isolated slab with 6 metal-atom layers built from bulk P21/c Hf0.5Zr0.5O2 in the (001) orientation, Hf and Zr in alternate planes, 2×1 cell, bare, doped with 2 Ga for Hf and 1 O vacancy per 53 Å² cell, dopants in the second cation layer at the face with the lower vacuum level before doping by r2SCAN+rVV10 (remark: this method missed its lab check; includes a lasting rearrangement of the host; the doped film is only metastable with the dopants in the middle) → energy change on moving Ga from the film's middle to the site, negative if favorable -0.202 eV per Ga